Computed values

crystal  space group  system  functional  remark  top zone-centre optical mode [1/cm]  measured
tetragonal MgSc3Cu2  P4/mmm  -  PBEsol  without LO-TO splitting  251  -
rhombohedral Al2ZrN2  R-3m  on the lattice of Sc2ZrN2  rVV10  without LO-TO splitting  369  -
tetragonal ordered In0.2Ga0.8Sb  I-4m2  -  PBEsol  without LO-TO splitting  219  -
rutile-type ZrO2  P42/mnm  -  r²SCAN  without LO-TO splitting  779  ZrO2 (monoclinic, P21/c): highest zone-centre phonon 757 cm⁻¹ (highest Raman-active mode, Raman spectroscopy)